DFT results

Within AM05, neutral H_i in MgRbH2F (P4/mmm) (supercell size: 40 atoms, reference: pure elements) (remark: doubtful: it includes the strain energy of another functional's geometry) is found to have a defect formation energy of 2.40 eV.
A two-dimensional (2D) nanosheet of SnSe5 (C2/m) (1-layer) was studied in r2SCAN, where its E_vac − E_CBM equals 5.14 eV.
Within r2SCAN, a neutral Sn-on-Mg antisite (14-fold site) in BaMg6Sn2 (P4/mmm) (36-atom cell) is found to have a mean outward NN displacement Δr around the defect of 0.011 Å and a maximum host-atom displacement Δr_max of 0.101 Å.
A sheet of ScGeBiTe4 was studied in r2SCAN (remark: doubtful), where its E_vac − E_CBM equals 4.99 eV.